Compound  System  Functional  Remark  Result
amorphous oxide of In and Ga in the atomic ratio 2:1  O atom (bonded to 3 In; 3.63 Å from the defect) at interstitial H (charge +1; as a hydroxyl; nearest metals Ga at 2.5 Å, Ga at 2.6 Å, In at 2.7 Å, In at 2.8 Å and In at 2.9 Å)  DFT-r2SCAN  such values missed their lab check; a learned potential made the glass  quadrupole coupling C_Q of ¹⁷O 4.36 MHz; field-gradient asymmetry η 0.41
amorphous phase of In-Ga-Zn-O with 1:1:2 cation stoichiometry  O atom (bonded to 1 In, 1 Ga and 1 Zn; to 1 In, 1 Ga and 2 Zn without the defect; 3.69 Å from the defect) at interstitial H (charge -1; as a hydroxyl; nearest metals In at 2.5 Å, In at 2.6 Å, Zn at 2.6 Å, Zn at 2.8 Å and In at 2.9 Å)  HSE06 on r²SCAN geometries  such values missed their lab check; a learned potential made the glass; metals trap two of the electrons, and in HSE06 such forms are almost never as stable as charge +1  quadrupole coupling C_Q of ¹⁷O 4.72 MHz